Calculated properties

Fr2Se in #225; GAM (remark: without LO-TO splitting); highest optical phonon frequency at Γ 72 1/cm
Sc4Pd2CuIn in R-3m; DFT (PBEsol) (remark: without LO-TO splitting); highest optical phonon frequency at Γ 232 1/cm
TiMnRuAl in F-43m; DFT (PBEsol) (remark: without LO-TO splitting); highest optical phonon frequency at Γ 337 1/cm
Co4Ga3Ge in #123; DFT (PBEsol) (remark: without LO-TO splitting); highest optical phonon frequency at Γ 246 1/cm
SrCaGe in #129; DFT (PBEsol) (remark: without LO-TO splitting); highest optical phonon frequency at Γ 222 1/cm
RhNi2Zn3 in #123; DFT (PBEsol) (remark: without LO-TO splitting); highest optical phonon frequency at Γ 246 1/cm
MgHfPtZn in #216; DFT (PBEsol) (remark: without LO-TO splitting); highest optical phonon frequency at Γ 271 1/cm
InGaSb2 in I-42d; PET-MAD-S 1.6+D3(BJ) (machine-learned potential) (remark: without LO-TO splitting); highest optical phonon frequency at Γ 215 1/cm
Sc3Rh4Cu in #166; DFT (PBEsol) (remark: without LO-TO splitting); highest optical phonon frequency at Γ 272 1/cm
Y3Cu4Zn2 in #12; SevenNet-l3i5 (machine-learned potential) (remark: without LO-TO splitting); highest optical phonon frequency at Γ 198 1/cm
LaY2RhPd2Sn3 in #38; PET-OMat-S (machine-learned potential) (remark: without LO-TO splitting); highest optical phonon frequency at Γ 187 1/cm
CdSnAsSb in #160; PET-OMat-S (machine-learned potential) (remark: without LO-TO splitting); highest optical phonon frequency at Γ 208 1/cm
Cs3VO2S2 in Imm2; r2SCAN meta-GGA (remark: doubtful: it relaxed to a cell whose proportions differ from the given one's by over 8%; without LO-TO splitting); highest optical phonon frequency at Γ 883 1/cm
Ag4CuIn in P3m1; DFT (PBEsol) (remark: without LO-TO splitting); highest optical phonon frequency at Γ 204 1/cm
SrCo4Ge6 in #121; SevenNet-0 (machine-learned potential) (remark: without LO-TO splitting); highest optical phonon frequency at Γ 305 1/cm
MgTa4Rh5 in #123; DFT (PBEsol) (remark: without LO-TO splitting); highest optical phonon frequency at Γ 293 1/cm
LaAg3Sb2 in P-3m1; PET-OMat-S (machine-learned potential) (remark: without LO-TO splitting); highest optical phonon frequency at Γ 135 1/cm
Mn3Fe4 in #139; DFT (PBEsol) (remark: without LO-TO splitting); highest optical phonon frequency at Γ 305 1/cm
Mn2SSe2 in #166; rVV10 (remark: without LO-TO splitting); highest optical phonon frequency at Γ 245 1/cm
ScInS2 in #166; DFT (PBEsol) (remark: without LO-TO splitting); highest optical phonon frequency at Γ 315 1/cm
SrLaPt2As2 in #164; DFT (PBEsol) (remark: without LO-TO splitting); highest optical phonon frequency at Γ 216 1/cm
Pd7InSb2 in #139; PET-MAD-S 1.6 (machine-learned potential) (remark: without LO-TO splitting); highest optical phonon frequency at Γ 203 1/cm
ScMnGe in #129; DFT (PBEsol) (remark: without LO-TO splitting); highest optical phonon frequency at Γ 288 1/cm
Rh3Ga in #221; DFT-LDA (remark: without LO-TO splitting); highest optical phonon frequency at Γ 238 1/cm
YFeGe2 in #166; DFT (PBEsol) (remark: not the ground state; without LO-TO splitting); highest optical phonon frequency at Γ 269 1/cm
TaMoSi2C4 in P3m1; DFT (PBEsol) (remark: without LO-TO splitting); highest optical phonon frequency at Γ 812 1/cm
Co2Ni8Zn in #12; r2SCAN meta-GGA (remark: without LO-TO splitting); highest optical phonon frequency at Γ 279 1/cm
Ca2Au2Zn in #127; PET-MAD-S 1.6 (machine-learned potential) (remark: without LO-TO splitting); highest optical phonon frequency at Γ 234 1/cm
LaPdAuSn2 in P4/nmm; PET-MAD-S 1.6 (machine-learned potential) (remark: without LO-TO splitting); highest optical phonon frequency at Γ 204 1/cm
ordered MoS0.5SeTe0.5 in #8; rVV10 (remark: without LO-TO splitting); highest optical phonon frequency at Γ 374 1/cm
ordered Cs0.5Rb0.5SbS2 in #5; DFT (PBEsol) (remark: without LO-TO splitting); highest optical phonon frequency at Γ 334 1/cm
Ba2AgAuAs2 in P-6m2; DFT (PBEsol) (remark: without LO-TO splitting); highest optical phonon frequency at Γ 171 1/cm